DFT results

Formula & Symmetry & System & Theory & Mean distance to the nearest neighbour [Å] & Shortest distance from Ru to its first shell of neighbours [Å] & Longest distance from Ru to its first shell of neighbours [Å] \\
\hline
rhombohedral Co$_3$RuSi$_4$ & R3, rhombohedral & +1.5% (0001) biaxial strain, out-of-plane dimension fixed & DFT-PBE & 2.334 & 2.381 & 2.842 \\